Calculated properties

compound, space group, system, theory, remark, result
CuAuPt2, P6_3/mmc, "(11-20) slab, film 6.9 angstroms in thickness", HSE06, -, calculated VBM–CBM gap 0.0 eV
AlGaAs2, P-3m1, "(11-20) slab, film 9.4 angstroms in thickness", SCAN+rVV10, -, calculated VBM–CBM gap 0.0 eV
Bi2Cu2O2SSe, P4mm, -, PBEsol+D3(BJ), -, electron effective mass m* 0.18 m_e
In2NbTa2Se6, R32, "(10-11) slab, film 15.2 angstroms in thickness", HSE06, -, calculated VBM–CBM gap 0.0 eV
Al6CuPt, P4/mmm, "V_Cu[0], 32-atom simulation cell", r2SCAN, -, electronic density of states near the Fermi level (within about 0.4 eV) 0.349 states/eV per atom
AlIn2Sc5, I4/mmm, -, PBEsol, without LO-TO splitting, highest phonon wavenumber at q = 0 (without LO–TO splitting) 245 cm-1
FeLa2LiO6, R-3, "Pt_Fe, 1/4 substitution", r²SCAN0, not the ground state; doubtful, calculated widest DOS gap near the Fermi level EF 2.111 eV
vanadium diselenide (VSe2), R3m, -, HSE06+D3, -, calculated VBM–CBM gap 0.8 eV